{"formula": "rutile-type silicon(IV) oxide", "xc": "r2SCAN-L", "relative energy E_rel (reference: Pa-3 structure) [meV per atom]": -376.4}
{"formula": "P", "sg": "P42/mnm", "xc": "LDA", "remark": "doubtful: it includes the strain energy of another functional's geometry", "relative energy E_rel (reference: Pa-3 structure) [meV per atom]": -607.9}